| Formula | Symmetry | Method | Remark | E_form [eV/atom] |
|---|---|---|---|---|
| NpCu2Ge2 | I4/mmm | GGA-PBEsol | - | -0.1 |
| Nb2V3Al | R-3m | PET-MAD-S 1.6 (machine-learned potential) | - | -0.1 |
| CaMgPt2Al | I-4m2 | HSE | doubtful: it includes the strain energy of another functional's geometry | -1.0 |
| Ca6HfSe2S6 | Fm-3m | LAK | doubtful: it includes the strain energy of another functional's geometry | -2.3 |
| Ti5O | C2/c | r²SCAN | - | -1.0 |
| Hf4AlC2Se | P-6m2 | MACE-MPA-0 (machine-learned potential) | - | -1.0 |
| calcium scandate | Cmcm | SevenNet-0 (machine-learned potential) | - | -3.4 |
| Ti2Si5C7 | R3m | HSE | doubtful: it includes the strain energy of another functional's geometry | -0.2 |